TlAg₂RbSe₂ (Pmma); DFT-HSE06; relative energy vs. the P3̄m1 ordering with 25% heteroatomic pairs: 9.503 meV atom⁻¹
ZnCu₂Sr₂O₂Se₂ (I4/mmm); DFT-r2SCAN; E_form: -1.63 eV atom⁻¹
CoIn6 (P4/mmm), -1% uniaxial strain along [100]; DFT-r2SCAN; volume: 23.0 Å3/atom
LiNbO3-type TaLiO₃, uniaxial strain ∥ [11̄00]: +2%; DFT-HSE06; calculated Eg (direct): 5.257 eV; orientationally averaged effective hole mass (harmonic average): 2.005 m0; strain energy per atom: 2.505 meV atom⁻¹; σ_uniaxial (tensile > 0): 4.135 GPa; vs expt.: unstrained TaLiO3 (R3c): smallest direct gap = 4.9 eV (298 K)